Simulation summary

K3SbO3 (space group P213) was studied in DFT (r2SCAN), where its density equals 3.26 g/cm3, its ΔE vs. competing phases equals -79 meV per atom and its atomisation energy per atom equals 3.62 eV/atom.